Calculated properties

reaction Ni(EtCp)2* → Ni(EtCp)* + (EtCp)* on Ni/Si-terminated NiSi(111) by RPBE//rev-vdW-DF2 (remark: only an estimate, as no saddle converged) → activation barrier relative to the adsorbed reactant 1.32 eV, ETS − E(gas-phase reactant) 0.73 eV
the reaction SiFI* → SiF* + I* on Si-terminated CoSi2(111) by r2SCAN+rVV10//rev-vdW-DF2 (remark: the same calculation in rev-vdW-DF2 missed its lab check) → activation barrier relative to the adsorbed reactant 0.30 eV
decomposition of surface-bound CO2 to surface-bound CO and oxygen adatom on Rh(211) by RPBE//rev-vdW-DF2 (remark: the reactant is unbound in this method, so this means little) → activation barrier relative to the adsorbed reactant 0.57 eV
the reaction MoOF* → MoF* + O* on Mo(111) by rev-vdW-DF2 (remark: this method missed its lab check) → activation barrier relative to the adsorbed reactant 0.81 eV